Q: What does DFT (PBE) give for a two-dimensional (2D) nanosheet of SnI2 (tin iodide) (on the lattice of GeI2)?
A: The calculated band gap is 2.3 eV.

Task: estimate the HSEsol result for orthorhombic SrBiCuS3 (strontium bismuth copper sulfide) [Cmcm, #63].
Answer: calculated band gap 2.2 eV

Task: estimate the PBE+SOC result for L10 PdPt (-0.75% biaxial strain in the (001) plane).
Answer: calculated band gap 0.0 eV

Task: estimate the WC result for alpha-NaS.
Answer: calculated band gap 0.6 eV

Q: What does DFT (PBEsol) give for Mn3FeSi4 [R3]?
A: The calculated band gap is 0.0 eV.

Q: What does HSE06@PBE give for monoclinic GeO6Si2 [C2, #5] (+1% biaxial strain in the (100) plane)?
A: The calculated band gap is 6.3 eV.

Task: estimate the GFN1-xTB (tight binding) result for a two-dimensional (2D) nanosheet of Ti2W2MoS10 (titanium tungsten molybdenum sulfide) (remark: doubtful: the gap is so narrow that the bands may be crossed or inverted).
Answer: calculated band gap 0.1 eV

Q: What does PBE0@PBE give for paraelectric LiNbO3 [R-3c, #167] (+1.5% biaxial strain in the (11-20) plane)?
A: The calculated band gap is 5.0 eV.
As measured, unstrained LiNbO3 (phase not stated) has a band gap of 4.19 eV (6 K, indirect, optical absorption).

Q: What does PW91 give for orthorhombic Cd2PbSeTe2 [Imm2, #44]?
A: The calculated band gap is 1.0 eV.

Q: What does r2SCANh give for HfZrS2Se2 [P3m1] (+2.4% biaxial strain in the (0001) plane, other dimensions held)?
A: The calculated band gap is 1.4 eV.

Q: What does PBE0 give for rhombohedral ScIn3O6 (scandium indium oxide) [R3, #146]?
A: The calculated band gap is 4.2 eV.

Q: What does DFT (PBE) give for rhombohedral Co3PdSi4 (cobalt palladium silicide) [R3, #146]?
A: The calculated band gap is 0.0 eV.

Q: What does HSEsol give for a sheet of SnS2?
A: The calculated band gap is 2.3 eV.

Task: estimate the WC result for trigonal In2PSb [P3m1, #156] (at 3 GPa).
Answer: calculated band gap 0.0 eV

Task: estimate the vdW-DF2 result for trigonal Hg8S7Se [P3m1, #156].
Answer: calculated band gap 0.0 eV

Q: What does DFT (PBE) give for SnMoO5 [Amm2] (at 10 GPa)?
A: The calculated band gap is 0.0 eV.

Q: What does PBEsol+D3 give for SnZnO2 [P4mm] (at 4 GPa)?
A: The calculated band gap is 0.7 eV.

Q: What does hybrid DFT (HSE06) give for PbGeSSe [R3m]?
A: The calculated band gap is 0.5 eV.

Q: What does AM05 give for TaZrPt2Te8 [P2/m] (remark: doubtful: it relaxed to a cell whose proportions differ from the given one's by over 8%)?
A: The calculated band gap is 0.0 eV.

Task: estimate the DFT (PBEsol) result for tetragonal Fe2Co2PtNi3 intermetallic [P4mm, #99] (-3% uniaxial strain along [001]).
Answer: calculated band gap 0.0 eV

Q: What does DFT (PBEsol) give for monoclinic Pb2LaTaO6 (lead lanthanum tantalum oxide) [C2/m, #12]?
A: The calculated band gap is 1.8 eV.

Q: What does HSE06@PBE give for monoclinic GeHf3O8 [C2/m, #12]?
A: The calculated band gap is 4.0 eV.

Task: estimate the hybrid DFT (HSE06) result for a two-dimensional (2D) nanosheet of MgCdCl4 (magnesium cadmium chloride).
Answer: calculated band gap 5.4 eV

Q: What does DFT (r2SCAN) give for rhombohedral AsGa2P [R-3m, #166]?
A: The calculated band gap is 0.0 eV.
When GaP0.5As0.5 (alloy, F-43m) is measured, the band gap is 2.05 eV.

Task: estimate the vdW-DF-cx result for rhombohedral S3Sn5Te2 [R-3m, #166] (on the lattice of Pb5S3Te2).
Answer: calculated band gap 0.0 eV

Q: What does DFT (r2SCAN) give for trigonal K2NaCl3 (potassium sodium chloride) [P-3m1, #164] (-1.5% biaxial strain in the (0001) plane)?
A: The calculated band gap is 5.9 eV.

Task: estimate the DFT (PBEsol) result for orthorhombic Fe9PtPdNi intermetallic [Amm2, #38] (-4.5% biaxial strain in the (100) plane, other dimensions held).
Answer: calculated band gap 0.0 eV

Q: What does PBE+D3(BJ) give for Cs2Se [P21/c]?
A: The calculated band gap is 2.0 eV.

Q: What does DFT (PBEsol) give for Al4HfZrC5 [R3m]?
A: The calculated band gap is 0.0 eV.

Task: estimate the DFT (LDA) result for tetragonal SrAl2TiO6 (strontium aluminum titanium oxide) [P4/mmm, #123] (on the lattice of SrAl2ZrO6).
Answer: calculated band gap 0.3 eV

Q: What does RPBE give for rock-salt CZr [Fm-3m, #225] (+4.5% uniaxial strain along [001])?
A: The calculated band gap is 0.0 eV.

Q: What does optB88-vdW give for 1T-HfS2 [P-3m1, #164]?
A: The calculated band gap is 1.1 eV.
Measurements on it find a band gap of 1.96 eV (indirect).